r2SCAN+rVV10 run on AgCsTe (Cmcm, no. 63) finished: formation energy from the elements = -0.69 eV per atom
r2SCAN+rVV10 run on BaSb₂Te₄ (Cmcm, no. 63) finished: formation energy from the elements = -0.63 eV per atom
r2SCAN meta-GGA run on CsGd2Ru8Si4As4 (P4/mmm) finished: formation energy from the elements = -0.68 eV per atom
r2SCAN meta-GGA run on ZnNa₂GeTe₄ (I4̄, no. 82) finished: formation energy from the elements = -0.60 eV per atom
r2SCAN meta-GGA run on Mo₃Zn₂O₈ (P6₃mc, no. 186) finished: formation energy from the elements = -2.00 eV per atom
r2SCAN+rVV10 run on CaFe₄As₂O₂₄S₄ (Fddd, no. 70) finished: formation energy from the elements = -1.61 eV per atom
PBE0 run on ThB₂O₅ (P321, no. 150) finished: formation energy from the elements = -3.05 eV per atom
DFT (PBEsol) run on NiMgLa₄ (F4̄3m, no. 216) finished: formation energy from the elements = -0.15 eV per atom